Calculations on the gas-phase reaction Ir(dmap)3 + H2O → Ir(OH)(dmap)2 + Hdmap (dmap: 1-dimethylamino-2-propoxo) with transition-state theory on r²SCAN-D4//PBE0-D3(BJ) (remark: not checked against measurements; the saddle lies below the separated products; the barrier from the reactants' complex may be much higher) yield a log10 k_eff (s⁻¹) per molecule at 100 Pa co-reactant pressure and 200 °C of 3.3, a log10 k_eff (s⁻¹) per molecule at 100 Pa co-reactant pressure and 300 °C of 3.2 and a log10 k_eff (s⁻¹) per molecule at 100 Pa co-reactant pressure and 400 °C of 3.1.

With transition-state theory on r²SCAN+rVV10, we obtain for the reaction [C2H3O2]* + Ru(tmm)(CO)3 → [C2H3O2]Ru(tmm)(CO)2* + CO (Ru(tmm)(CO)3 = tricarbonyl(trimethylenemethane)ruthenium) at a full inhibitor layer of acetic acid (bound by AcOH + NH2* → C2H3O2* + NH3; 4.3 per nm²) on amorphous Si3N4 with surface densities of 4.3 NH2 and 4.3 NH per nm² (10 Pa gas pressure, 1.16 nm² cell) (remark: not checked against measurements; an unconfirmed saddle; its edge-sharing tetrahedra may be unusually reactive; one patch of a glass that a learned potential made; the slab has a lower form; with estimated vibrations) an activation energy for reaction out of the adsorbed state from the Arrhenius equation at 250 °C of 1.95 eV, a log10 of the attempt frequency for reaction from the adsorbed state in s⁻¹ at 250 °C of 13.5, a log10 of the rate constant from the adsorbed state in s⁻¹ at 250 °C of -5.3, a base-10 logarithm of the reverse rate coefficient in s⁻¹ at 250 °C of 8.2 and a log10 γ (γ = reaction probability per collision) at 250 °C of -17.7.

With harmonic transition-state theory on r²SCAN+rVV10//rev-vdW-DF2, we obtain for the reaction C2H2* → 2 CH* on Si-terminated MnP-type RhSi(011) (axes b < a < c) (remark: the same calculation in rev-vdW-DF2 missed its lab check on barriers) a 200 °C forward rate constant, log10(k/s⁻¹) of -13.8, a 300 °C forward rate constant, log10(k/s⁻¹) of -9.1, a 400 °C forward rate constant, log10(k/s⁻¹) of -5.7, a 300 °C reverse rate constant per site at unit coverages, log10(k/s⁻¹) of 3.7 and a reactive sticking coefficient at 300 °C (log10) of -5.9.

Calculations on Al (space group Fm-3m) ((001) top surface, current in that plane and perpendicular to [110], single crystal with fully diffuse surfaces) with r²SCAN + a Boltzmann size-effect model yield an electrical resistivity as a 5 nm thin film at 295 K of 7.88 micro-ohm cm, an electrical resistivity as a 10 nm thin film at 295 K of 5.29 micro-ohm cm and an electrical resistivity as a 20 nm thin film at 295 K of 3.79 micro-ohm cm.

With r2SCAN meta-GGA, we obtain for the H-vacancy pair (H_i–V_O) in InGaZnO4 (space group P2/m) (host with row-type Ga–Zn order, defect in charge state +1 on the O site (neighbors: 2 Ga at 1.88–2.15 Å, 2 Zn at 1.97 Å)) (remark: such values missed their lab check) an O 1s binding energy shift relative to defect-free bulk in the initial-state approximation (single atom 2.5 Å from the defect centre) of 0.81 eV, an O 1s binding-energy shift from the defect-free crystal in the initial-state approximation (average of 2 atoms 2.7 Å from the defect center) of 0.86 eV, an O 1s binding energy shift relative to defect-free bulk in the initial-state approximation (single atom 2.8 Å from the defect centre) of 0.36 eV, an O 1s binding-energy shift from the defect-free crystal in the initial-state approximation (average of 2 atoms 2.9 Å from the defect center) of 0.40 eV, an O 1s binding-energy shift from the defect-free crystal in the initial-state approximation (average of 2 atoms 3.2 Å from the defect center) of 0.37 eV and an O 1s binding-energy shift from the defect-free crystal in the initial-state approximation (average of 2 atoms 3.3 Å from the defect center) of 0.38 eV.

With r²SCAN+rVV10 on rescaled r²SCAN geometries, we obtain for interstitial Cl (Cl_i) in PtAl2 (space group Fm-3m) (p(HCl) = p(H2) = 1 bar, assuming no compound formation) (remark: not checked against measurements; a lower, broken-up form of the interstitial isn't counted) a log10 of the equilibrium concentration of dissolved Cl in atoms per host atom at 100 °C of -45.8, a log10 of the equilibrium concentration of dissolved Cl in atoms per host atom at 400 °C of -26.8 and a log10 of the equilibrium concentration of dissolved Cl in atoms per host atom at 800 °C of -17.8.

With DD-r²SCAN, we obtain for substitutional Ru on the Zr site (Ru_Zr) in monoclinic ZrO2 (net spin moment: 1 μB for charge -1, 0 μB for charge -2) (remark: such values missed their lab check) a ΔE_rel at q = -1, initial geometry q = -2 of 0.95 eV, a Huang-Rhys parameter for charge state -1, from the relaxed geometry of charge state -2 of 19, a 1D effective phonon energy ħΩ, charge -1, -1/-2 CCD of 43 meV, a ΔE_rel at q = -2, initial geometry q = -1 of 0.87 eV, a Huang-Rhys parameter for charge state -2, from the relaxed geometry of charge state -1 of 19 and a 1D effective phonon energy ħΩ, charge -2, -1/-2 CCD of 39 meV.

Calculations on the gas-phase reaction BiMe2(OiPr) → BiMe2 + OiPr with a collision-limit estimate on ωB97M-V//PBE0-D3(BJ) (remark: not checked against measurements) yield an upper-bound log10 k(p→∞) at 200 °C, with k in s⁻¹ of -8.9, an upper-bound log10 k(p→∞) at 300 °C, with k in s⁻¹ of -4.0 and an upper-bound log10 k(p→∞) at 400 °C, with k in s⁻¹ of -0.6.

Calculations on a layer of SiH3 adsorbed on the silicon-terminated (021) face of C49-TiSi2 (indexed with a < c < b) (simulation cell of 1.36 nm² in the surface plane) with r²SCAN+rVV10//rev-vdW-DF2 (remark: not checked against measurements; at best metastable in rev-vdW-DF2) yield an E_form per adsorbate (mean, 7.4 nm⁻², reference states SiH4(g), H2(g)) of -0.51 eV.

With r²SCAN+rVV10, we obtain for Hf(NMe2)4 adsorbed on bare anatase TiO2(101) (non-dissociative adsorption, θ = 0.52 nm⁻²) (remark: partly dissociated, with a bond stretched by over 18%) a net QTAIM charge of the adsorbate of 0.47 e and a vacuum energy level shift on adsorption of -0.85 eV.

Calculations on a Zn atom (bonded to 5 O; 2.91 Å from the defect) at an O vacancy holding two H (charge +2; as one H on metal and a hydroxyl; the missing O was bonded to 3 Ga; nearest metals Ga at 1.6 Å, Ga at 2.0 Å, Ga at 2.3 Å, Zn at 3.1 Å and Ga at 3.2 Å) in a-GaZnO (Ga:Zn = 2:1) with LAK on r²SCAN geometries (remark: such values missed their lab check; a learned potential made the glass; the sign means little, as η is near 1) yield a C_Q(⁶⁷Zn) of -17.0 MHz.

With DFT-LDA, we obtain for t-HfO2:Sr (P42/nmc) with 3.12% Sr on the cation sublattice and 1.56% charge-compensating V_O on the O sublattice (coherent with the (111) plane of the polar phase at -3% biaxial strain, in its own most stable orientation, one SQS supercell (Hf31SrO63)) (remark: the same calculation in r2SCAN+rVV10 missed its lab check; the tetragonal cell is distorted, and is tetragonal only on average) a relative energy (polar Pca2_1 film = 0) of -3.2 meV per formula unit.

With r²SCAN ΔSCF, we obtain for Ru on Si's site in diamond cubic Si (space group Fd-3m) (charge 0, atom: Si with 1 Ru at 2.32 Å and 3 Si at 2.37 Å, 2.3 Å from the defect) (remark: such values missed their lab check; one k-point can split like atoms by about 0.3 eV; the frozen core may make Si's shifts 10 to 20% too large) a ΔE_B(Si 2p) relative to the perfect crystal of -0.22 eV, an initial-state contribution to the Si 2p core-level shift relative to the perfect crystal of -0.16 eV and a core-hole screening component of the silicon 2p XPS chemical shift vs. the defect-free crystal of -0.06 eV.

With r²SCAN+rVV10, we obtain for a freestanding (001)-oriented tetragonal HfO2 (P42/nmc) thin film with a thickness of 4 cation layers (hkl for a 3.6 × 3.6 × 5.2 Å cell, adsorbate-free, in-plane cell optimized, areas quoted as cleaved) (remark: not checked against measurements; the film left that phase as it relaxed, and what it became depends on the search) an average bond length in cation layer 1 from the surface (averaged over both surfaces) of 2.060 angstrom and an average bond length in cation layer 2 from the surface (averaged over both surfaces) of 2.110 angstrom.

Calculations on the gas-phase ion-pair formation e⁻ + Cr(acac) → Cr⁺ + acac⁻ + e⁻ (acac: acetylacetonato) with ωB97M-V//ωB97X-D3(BJ) (remark: not checked against measurements) yield a thermodynamic threshold (T = 0 K) of 7.54 eV.

With HSE06 ΔSCF on r²SCAN+rVV10 geometries, we obtain for an O atom (in O3Ru; bonded to Ru; one of 2 alike) of reacted RuO4 (split into O3Ru (on Ge and Si) and O (on Si)) on H-terminated Si0.5Ge0.5(100)-(2×1) (one H per dimer atom) (0.82 nm⁻² coverage) (remark: its lab check passed, but had no case like this; one random arrangement of the alloy; other products may be lower; less sure, as electrons probably drifted into a level that the hole pulls down) an O 1s binding energy (referenced to the vacuum level of the adsorbate-free surface, calibrated to one measured line) of 535.06 eV.